{"formula": "β-Si3N4 (0001) with surface densities of 6.0 nm⁻² for NH2 and 6.0 nm⁻² for NH", "case": "surface N atom (bonded to 2 H and 2 Si; donating 2 H bonds to N; 1.4 Å below the adsorbate-free surface's top heavy atom) beside the adsorbed product of the step N-MoCl4* + N2H4 → N-MoCl3(NHNH2)* + HCl (earlier: MoCl5 binds at N-H and loses Cl as HCl), 0.67 nm⁻² coverage", "xc": "PBEsol ΔSCF on r²SCAN+rVV10 geometries", "remark": "its lab check passed, but had no case like this; the product may have lower forms", "N 1s core ionization energy (relative to the vacuum level of the surface with no adsorbate, calibrated using one experimental peak) [eV]": 402.78, "binding energy offset of the nitrogen 1s photoemission peak from the substrate's own peak [eV]": 2.23}
{"formula": "α-cristobalite SiO2(101) with 4.9 single silanols per nm²", "case": "N atom (in C6H20InN3; bonded to H, 2 C and In; donating an H bond to O; one of 2 alike) of reacted In(NMe2)3 (turned into C6H20InN3 (with H2 from the slab, on O)), coverage 0.61 per nm²", "xc": "HSE06 ΔSCF on r²SCAN+rVV10 geometries", "remark": "its lab check passed, but had no case like this; other products may be lower", "N 1s core ionization energy (relative to the vacuum level of the surface with no adsorbate, calibrated using one experimental peak) [eV]": 406.23}